{"formula": "half-Heusler YbPdBi", "case": "neutral Yb-on-Bi antisite (Yb_Bi), supercell size: 24 atoms, reference: pure elements", "xc": "PBEsol", "E_form [eV]": 1.13}
{"formula": "ScRh6Ga5", "sg": "Cmmm", "case": "(010) surface, 12.8 Å film", "xc": "r2SCAN", "specific surface energy [J/m²]": 1.53}
{"formula": "V₄GaGe", "sg": "P4/mmm", "case": "Si replacing Ge (Si_Ge), 1 out of 4", "xc": "r2SCAN+SOC", "D(E) averaged from about 0.4 eV below to about 0.4 eV above EF [states/eV per atom]": 0.721}
{"formula": "ScSbSe₂Te", "case": "neutral Te-on-Sb antisite (Te_Sb) (site 3 of 3) in a sheet, supercell size: 30 atoms", "xc": "LDA", "remark": "doubtful", "total magnetic moment per cell [Bohr magnetons]": 0.185, "maximum local spin moment [Bohr magnetons]": 0.077}
{"formula": "Ti3CuAg2Al9", "sg": "R3", "xc": "EAM (force field)", "atomic volume [Å³/atom]": 19.3}
{"formula": "TiVFeCo", "sg": "F4̄3m", "case": "Sc replacing Ti (Sc_Ti), 1 out of 8", "xc": "PBEsol", "substitution energy [eV]": 0.51}
{"formula": "Pd₁₂Ag₃Ge", "sg": "P4/mmm", "case": "neutral Ge-on-Pd antisite (Ge_Pd) (site 1 of 5), supercell size: 32 atoms", "xc": "PBEsol", "D(E) averaged from about 0.4 eV below to about 0.4 eV above EF [states/eV per atom]": 0.810}
{"formula": "HfNi3Ge2", "sg": "P63/mmc", "case": "neutral Hf-on-Ni antisite (14-fold site), 36-atom cell", "xc": "r2SCAN", "D(E) averaged from about 0.4 eV below to about 0.4 eV above EF [states/eV per atom]": 0.557}
{"formula": "WMo₂Cr", "sg": "F4̄3m", "case": "(110) slab, 6.5 Å thick", "xc": "MACE-MPA-0 (machine-learned potential)", "specific surface energy [J/m²]": 2.86}
{"formula": "rock-salt ZrN", "sg": "Fm-3m", "case": "H substituting for N, 1 in 16", "xc": "PBEsol", "D(E) averaged from about 0.4 eV below to about 0.4 eV above EF [states/eV per atom]": 0.326}
{"formula": "Sr2MnZnO2S2", "sg": "Cm", "xc": "PBEsol", "maximum local spin moment [Bohr magnetons]": 3.559}
{"formula": "ordered Mg₀.₂₅Cd₀.₇₅Se₀.₂₅Te₀.₇₅", "sg": "Amm2", "case": "Sb replacing Se (Sb_Se), 1 out of 4", "xc": "r2SCAN+D3(BJ)+SOC", "remark": "doubtful: it includes the strain energy of another functional's geometry", "substitution energy [eV]": 2.15}